Calculated properties

Calculations on the (10-1) surface of Ti3Nb2Mo in P21/m with r2SCAN yield a surface energy σ of 2.16 J m-2.
With r²SCAN+rVV10, we obtain for Ga3 La3 Pt8 (1 1 2) in C2/m a surface energy σ of 1.34 J m-2.
With r2SCAN, we obtain for bismuth(III) azide (1 -1 1) in P-1 a surface energy σ of 0.20 J m-2.
Calculations on Al1 Cu1 S1 Te1 (0 1 1) in I2_12_12_1 with r²SCAN+rVV10 yield a surface energy σ of 0.57 J m-2.
Calculations on half-Heusler MgCuSb (3 3 1) with r2SCAN yield a surface energy σ of 0.94 J m-2.
Calculations on the (011) surface of Y2Mo3Si4 in P21/c with r2SCAN yield a surface energy σ of 1.95 J m-2.
With r2SCAN, we obtain for the (411) surface of La4Pb3 in I-43d a surface energy σ of 0.94 J m-2.
Calculations on Al3 Ca2 Si1 (10-11) in R-3m with r2SCAN yield a surface energy σ of 1.03 J m-2.
Calculations on In5 P3 Te3 (1 0 0) in Pmm2 with r²SCAN+rVV10 yield a surface energy σ of 0.61 J m-2.
Calculations on the (110) surface of Cu3BSe4 in I-42m with r2SCAN yield a surface energy σ of 0.45 J m-2.
With r2SCAN, we obtain for Br6 Cs2 Rb1 Y1 (1 1 0) in Fm-3m a surface energy σ of 0.12 J m-2.
Calculations on Li1 O4 Sc3 (1 0 1) in I4/mmm with r²SCAN+rVV10 yield a surface energy σ of 1.70 J m-2.